Computed values

Q: What does PET-OMat-S (machine-learned potential) give for monoclinic CdCoSb2S2 [Pm]?
A: The incompressibility is 73 GPa.